We ran GGA-PBEsol on the band of the less bonded N-H stretch of hydrogen-bonded NH2 bonded to Hf and Si (one mode per cell) at the reacting site after the step N-HfCl3* + NH3 → N-HfCl2(NH2)* + HCl (earlier: HfCl4 binds at N-H and loses Cl as HCl) on (0001)-oriented β-Si3N4 with 6.0 NH2 and 6.0 NH surface species per nm² (simulation cell of 1.5 nm²) (remark: such values missed their lab check in r2SCAN+rVV10; the product may have lower forms) and found that its ν̃_harm is 3396 cm⁻¹.

When the band of the Si-O stretch of O bonded to Mo and Si (mixed with the Mo-O stretch of O bonded to Mo and Si; one mode per cell) at the reacting site after the step O-H* + MoO2Cl2 → O-MoO2Cl* + HCl on Si(100)-(2×1) surface made up of H–Si–Si–OH dimers with all OH groups on one side of the row (simulation cell of 1.2 nm²) is calculated with rev-vdW-DF2 (remark: the product may have lower forms), the ν̃_harm is 841 cm⁻¹.

We ran rev-vdW-DF2 on the band of the rock of CH3 bonded to Si (the highest in wavenumber of 3 such; 2 modes per cell) at the reacting site after the step O-H* + SiMe3(OMe) → O-SiMe2(OMe)* + CH4 on α-cristobalite SiO2(101) surface with 4.9 single silanol groups per nm² (simulation cell of 1.6 nm²) (remark: such values missed their lab check in r2SCAN+rVV10; the product may have lower forms) and found that its harmonic band position averaged over modes with intensities as weights is 822 cm⁻¹.

We ran rev-vdW-DF2 on the band of the Al-O stretch of OH bonded to two Al and Mo (mixed with the bend of OH bonded to two Al and Mo; antisymmetric Mo-O stretch of O bonded to two Al and Mo; one mode per cell) at the reacting site before the step O-H* + (O)2MoF4* → (O)3MoF3* + HF (earlier: MoF6 binds at O-H and loses F as HF, then the grafted group loses F as HF to another O-H) on hydroxylated (0001) surface of α-Al2O3 at a bridging OH coverage of 15.3 nm⁻² (simulation cell of 1.4 nm²) (remark: such values missed their lab check in r2SCAN+rVV10; less sure, as it couples to atoms that were held) and found that its ν̃_harm is 682 cm⁻¹.

We ran GGA-PBEsol on the band of the symmetric Ru-N stretch of NH2 bonded to two Ru (one mode per cell) at the reacting site after the step NH3 → NH2* + H* (NH3 dissociates at a bond to H) on bare Ru(0001) (1.0 nm² cell) (remark: such values missed their lab check in r2SCAN+rVV10; the product may have lower forms) and found that its ν̃_harm is 525 cm⁻¹.

We ran r²SCAN on a nearest-neighbor O(i)–Si(Hf) pair in ordered Hf0.5Zr0.5O2 (space group Pc) (polar orthorhombic phase, Hf and Zr in alternate (001) planes, charge -2, at a 3-fold site of O, C1 symmetry, further mode above the host's phonon bands: the only one, largest on an O with 1 Hf, 2 Zr and 1 O as neighbours) and found that its ν_harm is 800 cm⁻¹.

We ran rev-vdW-DF2 on the band of the symmetric Mo-O stretch of O bonded to Hf and Mo (one mode per cell) at the reacting site before the step O-H* + O-MoO2Cl* → (O)2MoO2* + HCl (earlier: MoO2Cl2 binds at O-H and loses Cl as HCl) on hydroxylated m-HfO2(-111) with 2.3 terminal and 2.3 bridging OH groups per nm² (simulation cell of 1.3 nm²) (remark: such values missed their lab check in r2SCAN+rVV10; other bonds also changed, which the equation doesn't show) and found that its ν̃_harm is 850 cm⁻¹.

We ran GGA-PBEsol on the band of the Ga-O stretch of O bonded to Ga and Si (one mode per cell) at the reacting site after the step O-SiH2(NHtBu)* + H2O → O-SiH2(OH)* + tBuNH2 (earlier: SiH2(NHtBu)2 binds at O-H and loses NHtBu as tBuNH2) on amorphous InGaZnO4 with 6.9 OH per nm² (1.2 nm² cell) (remark: such values missed their lab check in r2SCAN+rVV10; one small patch, and a learned potential made the glass; the product may have lower forms) and found that its ν̃_harm is 522 cm⁻¹.

When Mg on Si's site next to a vacancy of C in 4H-SiC (space group P63mc) (4H polytype, charge -1, Cs symmetry, local vibrational mode: the 2nd highest of 3, mostly of atoms other than the defect's Mg, in a phonon gap) is calculated with PBEsol at r2SCAN's lattice (remark: its lab check passed, but had no case like this), the ν_harm is 683 cm⁻¹.

We ran GGA-PBEsol on the band of the twist of CH2 bonded to C and Ir (mixed with the wag of CH2 bonded to C and Ir; wag of CH2 bonded to two C; one mode per cell) at the reacting site after the step Ru(EtCp)2 → C14H17Ru* + H* (Ru(EtCp)2 dissociates at a C-H bond of an ethyl's CH3) on Ir(111) with no preadsorbed species (simulation cell of 1.0 nm²) (remark: such values missed their lab check in r2SCAN+rVV10; the product may have lower forms) and found that its ν̃_harm is 1081 cm⁻¹.

We ran rev-vdW-DF2 on the band of the bend of CH bonded to two C and Ru (mixed with the C-C stretch of CH bonded to two C and Ru; the 4th highest in wavenumber of 6 such; 2 modes per cell) at the reacting site after the step RuCp2 → Ru(C5H5)* + C5H5* on bare Al(111) (1.1 nm² cell) (remark: such values missed their lab check in r2SCAN+rVV10; the product may have lower forms) and found that its harmonic band position averaged over modes with intensities as weights is 983 cm⁻¹.

When the band of the O-H stretch of weakly hydrogen-bonded OH bonded to Hf and three Mg (the higher in wavenumber of 2 such; one mode per cell) at the reacting site after the step O-H* + Hf(NMe2)4 → O-Hf(NMe2)3* + HNMe2 on hydroxylated MgO(111) surface (13.1 bridging OH/nm²) (simulation cell of 0.9 nm²) is calculated with rev-vdW-DF2 (remark: such values missed their lab check in r2SCAN+rVV10; the product may have lower forms), the ν̃_harm is 3641 cm⁻¹.

When the band of the bend of CH bonded to two C and Mo (mixed with the bend of CH bonded to two C and two Mo; C-C stretch of CH bonded to two C and Mo; the 4th highest in wavenumber of 6 such; one mode per cell) at the reacting site after the step aniline → NHPh* + H* (aniline dissociates at a bond to H) on Mo(110) with no preadsorbed species (simulation cell of 1.1 nm²) is calculated with rev-vdW-DF2 (remark: such values missed their lab check in r2SCAN+rVV10; the product may have lower forms), the ν̃_harm is 903 cm⁻¹.

We ran rev-vdW-DF2 on the band of the torsion of OH bonded to Al (one mode per cell) at the reacting site after the step O-H* + SiMe3(NMe2) → O-SiMe3* + HNMe2 on (10-10) surface of AlN with one OH group bonded to each outermost aluminum and one hydrogen atom to each outermost nitrogen (simulation cell of 0.9 nm²) (remark: the product may have lower forms; less sure, as it couples to atoms that were held) and found that its ν̃_harm is 589 cm⁻¹.

We ran RPBE at r2SCAN's lattice on a nearest-neighbor H(i)–Cl(Te) pair in cubic CdTe (charge 0, Cs symmetry, local vibrational mode: the 3rd highest of 4, a bend or wag of H across its bonds to Cd and Cd) and found that its harmonic vibrational frequency (64-site supercell, single k-point) is 391 cm⁻¹.

When the band of the symmetric Si-C stretch of CH3 bonded to Si (one mode per cell) at the reacting site after the step O-H* + SiMe3(NMe2) → O-SiMe3* + HNMe2 on hydroxylated (111) surface of bixbyite Y2O3 with a bridging OH density of 3.1 nm⁻² (simulation cell of 1.9 nm²) is calculated with rev-vdW-DF2 (remark: such values missed their lab check in r2SCAN+rVV10; the product may have lower forms), the ν̃_harm is 588 cm⁻¹.